Computed values

[PBEsol] Al4Ag2NbMo [Pmm2, No. 25], -0.8% equibiaxial strain in (100): lattice parameter a = 3.886 Å, b-axis length = 3.892 Å, cell length c = 8.366 Å, calculated density = 6.725 g cm⁻³, average distance from each atom to its closest neighbor = 2.737 Å, minimum first-shell distance around Ag = 2.718 Å